Computed values

Ni4Re2O11 [P321] by r²SCAN+U+rVV10 => highest magnetic moment on any atom 1.62 μ_B, μ_0M_s 0.00 T, energy of the lowest non-ferromagnetic order relative to the ferromagnetic state -21 meV per magnetic atom